DFT results

Q: What does harmonic transition-state theory on rev-vdW-DF2 give for breakdown of CCHC(CC)CHCHCC* into CCHCCHCHCC* and C2* on an Ru(0001) surface carrying a preadsorbed O layer of 7.9 atoms per nm² (cell cross-section 1.02 nm^2) (remark: this method missed its lab check on clean surfaces' barriers; the layer rearranges into a higher form than its reference, and a lower one may exist)?
A: The log10 of the rate constant of the forward reaction in s⁻¹ at 200 °C is -2.9, the log10 of the rate constant of the forward reaction in s⁻¹ at 300 °C is 0.0, the log10 of the rate constant of the forward reaction in s⁻¹ at 400 °C is 1.9 and the log10 of the reverse rate constant in s⁻¹ at 300 °C, per site at unit coverages is 5.9.

Q: What does harmonic transition-state theory on optB88-vdW//rev-vdW-DF2 give for the reaction AlH3(N(CH3)3)* → AlH3* + N(CH3)3* on Al-terminated θ-CuAl2(001) precovered with 8.2 Cl per nm² (cell cross-section 1.46 nm^2) (remark: the same calculation in rev-vdW-DF2 missed its lab check on clean surfaces' barriers; the surface itself rearranges; no saddle, and the path may rise further; may be too fast, as any rise to the separated fragments isn't counted)?
A: The log10 of the rate constant of the forward reaction in s⁻¹ at 200 °C is -1.2, the log10 of the rate constant of the forward reaction in s⁻¹ at 300 °C is 1.5 and the log10 of the rate constant of the forward reaction in s⁻¹ at 400 °C is 3.4.

Q: What does harmonic transition-state theory on optB88-vdW//rev-vdW-DF2 give for the elementary step CCHCHCHC(C)CC* + * → CCHCHCHCC* + C2* on Mo(321) (remark: the same calculation in rev-vdW-DF2 missed its lab check on barriers)?
A: The log10 of the rate constant of the forward reaction in s⁻¹ at 200 °C is 9.8, the log10 of the rate constant of the forward reaction in s⁻¹ at 300 °C is 10.4, the log10 of the rate constant of the forward reaction in s⁻¹ at 400 °C is 10.8 and the log10 of the reverse rate constant in s⁻¹ at 300 °C, per site at unit coverages is 2.9.

Q: What does harmonic transition-state theory on RPBE//rev-vdW-DF2 give for the conversion of adsorbed NH3 and adsorbed oxygen into adsorbed NH2 and adsorbed OH on Rh(211) (remark: a lower minimum lies just before the saddle)?
A: The log10(kf/s⁻¹) at 200 °C, per site at unit coverages is 3.6, the log10(kf/s⁻¹) at 300 °C, per site at unit coverages is 5.0 and the log10(kf/s⁻¹) at 400 °C, per site at unit coverages is 6.1.

Task: estimate the harmonic transition-state theory on r²SCAN+rVV10//rev-vdW-DF2 result for the reaction Ti(N(CH3)2)* → Ti(CH3NCH2)* + H* on Al-terminated Al3Ti(110) (remark: the same calculation in rev-vdW-DF2 missed its lab check on barriers; the program warned about an electronic state; the barrier may be too low, as DFT didn't follow the whole path).
Answer: log10 of the rate constant of the forward reaction in s⁻¹ at 200 °C 5.2, log10 of the rate constant of the forward reaction in s⁻¹ at 300 °C 6.5 and log10 of the rate constant of the forward reaction in s⁻¹ at 400 °C 7.4

Q: What does harmonic transition-state theory on RPBE//rev-vdW-DF2 give for the reaction Al(acac)(CH3)2* → Al(acac)(CH3)* + CH3* on Al-terminated RuAl(100) (acac: acetylacetonate) (remark: no saddle, as the path falls straight to the products)?
A: The log10 of the rate constant of the forward reaction in s⁻¹ at 200 °C is 6.5, the log10 of the rate constant of the forward reaction in s⁻¹ at 300 °C is 7.4, the log10 of the rate constant of the forward reaction in s⁻¹ at 400 °C is 8.1, the log10 of the reverse rate constant in s⁻¹ at 300 °C, per site at unit coverages is 5.4 and the log10 of the reactive sticking coefficient at 300 °C is -5.9.

Task: estimate the harmonic transition-state theory on rev-vdW-DF2 result for the loss of one H atom from adsorbed CH3NC(CH3)NCH2 to the Ir(111) surface, leaving CH3NC(CH3)NCH* and H* (remark: this method missed its lab check on barriers).
Answer: log10 of the rate constant of the forward reaction in s⁻¹ at 200 °C 5.5, log10 of the rate constant of the forward reaction in s⁻¹ at 300 °C 6.8, log10 of the rate constant of the forward reaction in s⁻¹ at 400 °C 7.7, log10 of the reverse rate constant in s⁻¹ at 300 °C, per site at unit coverages 6.5 and log10 of the reactive sticking coefficient at 300 °C 0.0

Task: estimate the harmonic transition-state theory on RPBE//rev-vdW-DF2 result for the formation of CH3CH(CH3)O* and SiH3* from SiH3OCH(CH3)2* on (021)-oriented C49-TiSi2 with silicon termination (axis convention a < c < b) (remark: DFT didn't follow the whole path; the reactant is unbound in this method, so this means little).
Answer: log10 of the rate constant of the forward reaction in s⁻¹ at 200 °C 2.2, log10 of the rate constant of the forward reaction in s⁻¹ at 300 °C 4.0 and log10 of the rate constant of the forward reaction in s⁻¹ at 400 °C 5.2